At the r2SCAN level, the (001) surface of Y2Zr2N3 (C2/m) shows a work function of 3.60 eV.
At the r2SCAN level, the (100) surface of Hf2Ti3Ga4 (P21/c) shows a work function of 4.93 eV.
At the r2SCAN level, a (201)-oriented surface of sigma-Nb$_{2}$Pt shows a work function of 3.93 eV.
At the r2SCAN level, a (111)-oriented surface of NbMn intermetallic (Pm$\bar{3}$m, #221) (spin-restricted) shows a work function of 3.74 eV.
According to PBEsol, the (11-2) surface of TiV5C4 (C2/m) has a work function of 4.27 eV.
At the r2SCAN level, a (310)-oriented surface of Sc$_{2}$InS$_{4}$ (scandium indium sulfide) (Fd$\bar{3}$m, #227) shows a work function of 4.11 eV.
At the r2SCAN+rVV10 level, a (0001)-oriented surface of PbSc$_{2}$I$_{2}$ (lead scandium iodide) (R$\bar{3}$m, #166) shows a work function of 4.03 eV.
According to r2SCAN, a (121)-oriented surface of Co$_{3}$B (cobalt boride) (Pnma, #62) has a work function of 4.76 eV.
According to r2SCAN+rVV10, a (130)-oriented surface of Sc$_{4}$PS$_{2}$ (Cmcm, #63) has a work function of 3.14 eV.
According to r2SCAN, the (100) surface of rock-salt GaTe (Fm-3m) has a work function of 4.69 eV.
At the r2SCAN level, a (101)-oriented surface of La$_{5}$Al$_{2}$ intermetallic (Ibam, #72) shows a work function of 3.05 eV.
At the r2SCAN level, the (910) surface of Pd13Ga5 (C2/m) shows a work function of 4.80 eV.
At the r2SCAN level, a (310)-oriented surface of perovskite-type YRh$_{3}$B (Pm$\bar{3}$m, #221) shows a work function of 4.11 eV.
According to r2SCAN, a (10$\bar{2}$)-oriented surface of Magnéli phase V$_{5}$O$_{9}$ has a work function of 4.97 eV.
At the r2SCAN level, a (001)-oriented surface of Co$_{4}$InGe$_{6}$ (cobalt indium germanide) (I$\bar{4}$2m, #121) (spin-restricted) shows a work function of 4.90 eV.
According to r2SCAN, the (11-24) surface of LaZnGa (P63/mmc) has a work function of 3.30 eV.